Within DFT (r2SCAN), Ta5Mn4P4 (space group I4/m, #87) is found to have a states at the Fermi level of 0.49 per eV per atom.
Within DFT (r2SCAN), SrLaCu10 (space group Pmmm) is found to have a states at the Fermi level of 0.47 per eV per atom.
Ca2TiIr3Ge4 (space group P-4m2) was studied in DFT (r2SCAN), where its states at the Fermi level equals 0.57 per eV per atom.
α2-trititanium aluminide was studied in DFT (r2SCAN), where its states at the Fermi level equals 0.53 per eV per atom.